| Crystal | Space group | Theory | Remark | Result |
|---|---|---|---|---|
| Ba3H | P6322 | r2SCAN | - | largest atomic moment 0.07 μB; magnetisation 0.06 T; size of the spin polarisation at Fermi level 22 % |
| MnFe4As4 | I4/m | r2SCAN | the magnetic order is undecided | largest atomic moment 3.42 μB; magnetisation 0.00 T; size of the spin polarisation at Fermi level 0.00 %; lead of parallel spins over the best other order -3 meV per magnetic atom |